Calculated properties

Am2Mn2O7 in Fd-3m, no. 227 by r2SCAN+U → absorptive part of the interband relative permittivity at 0.5 eV 15, absorptive part of the interband relative permittivity at 0.75 eV 17, absorptive part of the interband relative permittivity at 1 eV 9.2, absorptive part of the interband relative permittivity at 1.25 eV 6.8, absorptive part of the interband relative permittivity at 1.5 eV 3.5, absorptive part of the interband relative permittivity at 2 eV 1.6
Na2H2Te in C2/c, no. 15 by DFT-r2SCAN → energy spacing of the two uppermost valence bands 0.00 eV
GaC4N2H4Cl3 in C2/c, no. 15 by r2SCAN+SOC → VB spin splitting 0.00 meV, spin-splitting coefficient α_VB 0.00 eV Å, CB spin splitting 0.00 meV, linear spin-splitting coefficient of the conduction band 0.00 eV Å
VGaS2 in P-6m2, no. 187 by DFT-r2SCAN → Ga 4s PDOS per atom integrated over occupied states 1.3, Ga 4s-band center vs. E_F (occupied states) -5.39 eV, Ga 4p PDOS per atom integrated over occupied states 1.6, V 3d PDOS per atom integrated over occupied states 4.0, V 3d-band center vs. E_F (occupied states) -2.50 eV, S 3p PDOS per atom integrated over occupied states 4.4
La8RhIr3Au4 in R-3m by DFT-r2SCAN → unscreened free-carrier plasma energy ħω_p 3.31 eV, minimum unscreened plasma energy over polarizations 3.15 eV, position of the lowest plasmon resonance 11.12 eV, localized surface plasmon resonance quality factor −ε_1/ε_2 at 633 nm 0.45, absorptance averaged over the solar spectrum in the opaque limit 45 %, visible light transmission (VLT) through a 10 nm film 36 %
Ba3BP3O12 in Ibca by DFT-r2SCAN → Bader partial charge averaged over Ba sites 1.70 e, Bader partial charge averaged over B sites 2.46 e, Bader partial charge averaged over P sites 3.86 e, Bader partial charge averaged over O sites -1.60 e
SnIn2GeBr6 in P4mm, no. 99 by r2SCAN+rVV10 → closest Ge–Br contact distance 2.47 angstrom, closest Sn–Br contact distance 2.79 angstrom, closest In–Br contact distance 3.33 angstrom
CaY2F8 in Fmm2 by DFT-r2SCAN (remark: elastically unstable) → elastic stiffness constant C11 158 GPa, elastic stiffness constant C12 28.0 GPa, elastic stiffness constant C13 38.0 GPa, elastic stiffness constant C22 142 GPa, elastic stiffness constant C23 72.7 GPa, elastic stiffness constant C33 113 GPa
Zn2Pd7Ca3 in R-3m, no. 166 by DFT-r2SCAN → shear elastic modulus 40.1 GPa, elastic modulus 107 GPa, Poisson coefficient 0.33, D_calc 7.57 g/cm³, bulk modulus −V(∂P/∂V) 106 GPa, universal anisotropy 0.51
In2Pd13 in P-1, no. 2 by DFT-r2SCAN → Bader partial charge averaged over Pd sites -0.13 e, Bader partial charge averaged over In sites 0.86 e
BaAu4In2Al in R-3m by DFT-r2SCAN → unscreened free-carrier plasma energy ħω_p 5.24 eV, minimum unscreened plasma energy over polarizations 2.27 eV, position of the lowest plasmon resonance 10.50 eV, localized surface plasmon resonance quality factor −ε_1/ε_2 at 633 nm 0.29, absorptance averaged over the solar spectrum in the opaque limit 31 %, visible light transmission (VLT) through a 10 nm film 18 %
Cu2EuKF8 in I422, no. 97 by r2SCAN+U → saturation magnetization 0.56 T
GaAuTe4 in C2/m, no. 12 by r2SCAN+rVV10 → density of states at the Fermi energy including spin-orbit interaction 0.35 per eV per atom
Sr3Te2O9 in P6_3/mmc, no. 194 by DFT-r2SCAN → bulk modulus B_0 81 GPa
Cs2CaAg2(SCN)6·2H2O in P2_1/c, no. 14 by r2SCAN+rVV10 → ⟨V_Bader⟩(H) 1.9 Å^3, ⟨V_Bader⟩(S) 28.3 Å^3
In9Mg2Sr3 in Immm, no. 71 by DFT-r2SCAN → atomic volume 27.6 Å^3/atom
TlAg3MnSe4 in P-43m by r2SCAN+rVV10 → absorptive part of the interband relative permittivity at 3 eV 5.3, absorptive part of the interband relative permittivity at 5 eV 7.0
Cs2KTlF6 in Fm-3m by DFT-r2SCAN → Bader partial charge averaged over Cs sites 0.93 e, Bader partial charge averaged over K sites 0.89 e, Bader partial charge averaged over Tl sites 1.90 e, Bader partial charge averaged over F sites -0.77 e
AlInZn2Zr2 in P-6m2, no. 187 by DFT-r2SCAN → bulk modulus B_0 110 GPa
PdZr6Te2 in P-62m, no. 189 by DFT-r2SCAN → mean imaginary part of the interband dielectric function from 800 to 2500 nm 42
AgNa3H4 in Pmn2_1, no. 31 by DFT-r2SCAN → computed E_g (direct) 2.96 eV
Al2Cu8Ge in C2/m, no. 12 by DFT-r2SCAN → Ge 4p PDOS per atom integrated over occupied states 3.5, Ge 4p-band center vs. E_F (occupied states) -4.29 eV
Ir4Mg8La in I4/mmm, no. 139 by DFT-r2SCAN → bulk modulus B_0 96 GPa
Au2YGe in Cmcm, no. 63 by DFT-r2SCAN → V_zz(Y) -2.20 ×10²¹ V/m², η of the EFG at Y 0.01, V_zz(Ge) 7.33 ×10²¹ V/m², η of the EFG at Ge 0.72, Ge quadrupolar coupling magnitude 34.7 MHz, highest nuclear quadrupole resonance frequency of germanium 5.54 MHz